| Formula | Space group | Functional | Remark | G_VRH [GPa] | VRH Young's modulus [GPa] | c11 [GPa] | c12 [GPa] | c13 [GPa] | c33 [GPa] |
|---|---|---|---|---|---|---|---|---|---|
| VSnH | P6̄m2 | MACE-MPA-0 (machine-learned potential) | doubtful: it relaxed to a cell whose proportions differ from the given one's by over 8% | 53.57 | 137.8 | 178.9 | 82.03 | 64.51 | 188.7 |